Computed values

compound & space group & system & theory & remark & result & measured \\
\hline
Pb2HfSnO6 & P4mm & - & MACE-MPA-0 (machine-learned potential) & - & volume 14 Å³/atom & - \\
Ba3HfPb2O9 & P4/mmm, #123 & - & SevenNet-l3i5 (machine-learned potential) & - & formation energy per atom -2.2 eV atom⁻¹ & - \\
SrPbTi2O6 & P4/mmm, #123 & on the lattice of SrCaTi2O6 & DFT-PBEsol & - & mean NN distance 2.087 Å; average distance from the Pb site to its 12 nearest neighbors 2.754 Å & - \\
Sn2WSiO8 & R3m, #160 & - & HSE06@PBE & - & theoretical band gap Eg 3.0 eV & - \\
rutile-type PdF2 & P42/mnm & - & MACE-MPA-0 (machine-learned potential) & - & lowest zone-center optical phonon frequency (negative if imaginary) 69.08 1/cm & - \\
Bi2SeTe2 & - & two-dimensional (2D) nanosheet & HSEsol & - & theoretical smallest valence-to-conduction band gap at the same k-point 1.828 eV & - \\
TiMoGeSi3 & Amm2 & - & DFT-PBEsol & - & formation energy per atom -0.5 eV atom⁻¹ & - \\
orthorhombic tridymite (silica) & C2221, #20 & -0.5% uniaxial strain along [100] & DFT-r2SCAN & - & electron band mass 0.55 mₑ & SiO2 (amorphous): electron mass = 0.5 m_e (film, tunnelling effective mass, thermally grown thin oxide, Fowler-Nordheim tunnelling) \\
ZrWO5 & I4mm & - & DFT-PBEsol & - & volume 20 Å³/atom & - \\
CdHgS2 & Cm, #8 & - & vdW-DF-cx & - & volume 26 Å³/atom & - \\
Pt3In2 & P63/mmc & -2.25% uniaxial strain along [0001] & PET-OMAD-S (machine-learned potential) & - & volume 18 Å³/atom & - \\
CsCl-type LaHg & - & +3% biaxial strain in the (001) plane & PBEsol+SOC & without LO-TO splitting & highest-frequency Γ mode without LO–TO splitting 79 1/cm & - \\